Computed values

| Crystal | Symmetry | System | Theory | Result |
|---|---|---|---|---|
| double perovskite Ba2ScNbO6 | Fm-3m | - | DFT (PBE) | calculated smallest direct gap 2.704 eV |
| TiNbN2 | P2/m | - | DFT-LDA | unit-cell edge length a 5.261 angstrom; b-axis length 3.005 angstrom; unit-cell edge length c 7.380 angstrom; mass density 7.207 g/cm^3; mean nearest-neighbour distance 2.107 angstrom; lattice angle β of the conventional cell 90.51 degrees |
| AsCo | P63mc, No. 186 | - | r2SCAN meta-GGA | net magnetic moment μ 0.5 μB/atom |
| ordered Mg0.25Cd0.25Zn0.5O | P4mm, No. 99 | - | rev-vdW-DF2 | N(E) within ~0.2 eV of E_F 0.073 states/eV per atom |
| P | - | freestanding sheet | PBEsol+D3(BJ) | calculated energy band gap 0.5 eV |
| ordered KTa0.5Nb0.5O3 | P4/mmm, No. 123 | - | DFT (PBE) | mass density 5.696 g/cm^3; mean nearest-neighbour distance 2.180 angstrom; unit-cell edge length a 5.695 angstrom; unit-cell edge length c 4.027 angstrom; mean distance between the potassium site and the 8 closest atoms 2.848 angstrom |
| N3Sc2Y | P-3m1, No. 164 | - | PET-OMAD-S+D3(BJ) (machine-learned potential) | lowest optical-branch frequency at the BZ center (negative for an imaginary mode) 159.7 cm^-1 |
| AlB2Re2 | Cmmm, No. 65 | - | DFT (PBEsol) | E_form -0.2 eV per atom |
| GeNbPd | P4/nmm, No. 129 | on the lattice of VPdGe | DFT (PBEsol) | N(E) within ~0.2 eV of E_F 0.595 states/eV per atom |
| AlCu2Sb | Pmn21, No. 31 | - | DFT (PBE) | N(E) within ~0.2 eV of E_F 0.326 states/eV per atom |
| Rb3CrF6 | Fm-3m | - | PBE+U | net magnetic moment μ 0.3 μB/atom |
| AgAl | P-6m2, No. 187 | +0.8% biaxial strain in the (0001) plane | LDA+SOC | calculated energy band gap 0.0 eV |